Calculated properties

r²SCAN ΔSCF on HSE06 geometries run on amorphous HfO2 on amorphous Al2O3, O atom (bonded to 3 Hf at 2.06 to 2.12 Å; 1.5 Å from the defect's centre; 5.9 Å into the amorphous HfO2 from the other interface) at interstitial H (charge +1; 4.7 Å into the amorphous HfO2 from the interface) in a stack (remark: atoms' shifts narrowly missed their lab check; one small model of the interface) finished: EB(O 1s, with defect) − EB(O 1s, same atom without defect) = 0.46 eV
r2SCAN meta-GGA run on ordered Ga0.125Al0.875N (space group Cm), point defect Se_N, an ordered alloy, on the 4b site with 3 Al + 1 Ga neighbours at a mean 1.90 Å finished: Bader charge of the Se atom in charge state +1 = -1.48 e
G0W0@ωB97X-D3(BJ)//ωB97X-D3(BJ) run on gaseous TaCl(NMe2), name: chloro(dimethylamido)tantalum (remark: not checked against measurements; a ground state's spin is unsure; spin-contaminated) finished: vertical ionization energy from occupied level 7 (counted from the HOMO, degenerate levels as one) = 13.0 eV, vertical ionization energy from occupied level 8 (counted from the HOMO, degenerate levels as one) = 14.0 eV, vertical ionization energy from occupied level 9 (counted from the HOMO, degenerate levels as one) = 14.7 eV, vertical ionization energy from occupied level 10 (counted from the HOMO, degenerate levels as one) = 15.9 eV, vertical ionization energy from occupied level 11 (counted from the HOMO, degenerate levels as one) = 16.3 eV, vertical ionization energy from occupied level 12 (counted from the HOMO, degenerate levels as one) = 16.6 eV
LAK on r²SCAN geometries run on amorphous In-Zn oxide (In:Zn = 1:5), O atom (bonded to 2 In and 2 Zn; 2.91 Å from the defect) at interstitial H (charge -1; as H on metal; nearest metals In at 1.8 Å, Zn at 2.7 Å, In at 2.8 Å, Zn at 2.9 Å and Zn at 2.9 Å) (remark: such values missed their lab check; a learned potential made the glass; usually not the lowest form at this charge; includes a lasting rearrangement of the glass) finished: ¹⁷O quadrupole coupling C_Q (eQV_zz/h) = -2.91 MHz
r2SCAN meta-GGA run on magnesium oxide (MgO), B_Mg–B_Mg center, charge -1, C2v symmetry, local vibrational mode: the highest of 5, shared by the defect's B and B (remark: its lab check passed, but had no case like this) finished: Δω_harm (¹¹B → ¹⁰B, both defect B atoms) = 65.8 cm⁻¹
HSE06 hybrid DFT run on cubic diamond (carbon), point defect Fe_C, in its lowest form at each charge finished: ΔV_rel (q = +1, EF = EV) = 8.0 Å³, V_rel (q = +1, EF = CBM) = 8.8 Å³, lower bound over defect orientations of the formation energy change per unit tensile biaxial strain in the (001) plane, charge +1, Fermi level at VBM = -428 meV/%, upper bound over defect orientations of the formation energy change per unit tensile biaxial strain in the (001) plane, charge +1, Fermi level at VBM = -378 meV/%, minimum ∂E_form/∂ε over orientations, uniaxial tension along [110] with lateral relaxation, charge state +1, Fermi level at Ev = -212 meV/%, upper limit over orientations of the formation energy vs. tensile strain slope, uniaxial stress along [110], charge +1, Fermi energy at the valence band edge = -187 meV/%
r2SCAN meta-GGA run on an Al vacancy near the interface of SiO2 on the polar faces of Al0.25Ga0.75N, 0.6 Å into the Al0.25Ga0.75N from interface 1, the metal face, (0001), of Al0.25Ga0.75N against SiO2, at a site bonded to 3 N + 1 O (remark: one site in one model; includes a wider rearrangement of the stack; the defect moves or rebonds away from this site; not converged with the cell's size; the same calculation in HSE06 missed its lab check) finished: effective correlation energy U_eff at charge state +2 = 0.63 eV
rev-vdW-DF2 run on reaction Ir(hfac)(CO)2(g) + 9/2 H2(g) + 3/2 O2(g) → Ir(s) + CF3CHO(g) + CO2(g) + 3 CO(g) + CH4(g) + H2O(g) + 3 HF(g), hfac: hexafluoroacetylacetonate (remark: this method missed its lab check, putting depositions too far uphill) finished: electronic energy of reaction = -6.41 eV, thermodynamic driving force as ΔG of reaction at 200 °C, each gas at 1 bar = -8.72 eV, thermodynamic driving force as ΔG of reaction at 300 °C, each gas at 1 bar = -9.28 eV, thermodynamic driving force as ΔG of reaction at 400 °C, each gas at 1 bar = -9.84 eV
PBEsol on HSE06 geometries run on tetragonal strontium titanate, point defect Ru_Ti, charge -1, spin 1/2, about C4h symmetry, nucleus: O with 2 Ti at 1.93 to 1.99 Å and 2 Sr at 2.67 to 2.68 Å, 4.47 Å from the atom with the most spin, mean of 4 alike (remark: some of the distortion may be the host's own) finished: a_iso(¹⁷O) = -0.35 MHz, electron–nuclear dipolar coupling constant T for ¹⁷O (A∥ = A_iso + 2T) = -0.94 MHz, ¹⁷O quadrupolar coupling constant CQ = -0.54 MHz, integrated spin magnetization in the atom's Voronoi volume = 0.006 electrons
r2SCAN meta-GGA run on amorphous In-Zn oxide (In:Zn = 2:1), Zn atom (bonded to 5 O; 3.63 Å from the defect) at an O vacancy (charge +2; the missing O was bonded to 4 In; nearest metals In at 2.4 Å, In at 2.4 Å, In at 2.7 Å, In at 2.9 Å and Zn at 3.6 Å) (remark: such values missed their lab check; a learned potential made the glass) finished: electric quadrupole interaction constant C_Q(⁶⁷Zn) = 28.9 MHz, η (EFG) = 0.29
rev-vdW-DF2 run on bare ruthenium (0001) substrate, band of the C-C stretch of CH bonded to two C and Ru (mixed with the bend of CH bonded to two C and Ru; the highest in wavenumber of 4 such; one mode per cell) at the reacting site after the step C5H5* → C5H4* + H* (earlier: Cp is adsorbed alone), 1.0 nm² cell (remark: not checked against measurements; the product may have lower forms) finished: IIR per cell (E ⊥ surface) = 0.0 km/mol
r2SCAN meta-GGA run on non-crystalline In-Zn oxide of metal composition In:Zn = 1:2, In atom (bonded to 6 O at 2.10 to 2.28 Å), defect-free, quenched sample 5 (remark: such values missed their lab check, which had only other elements; a learned potential made the glass; the sign means little, as η is near 1) finished: quadrupole coupling constant C_Q of ¹¹⁵In = 111 MHz, η (EFG) = 0.99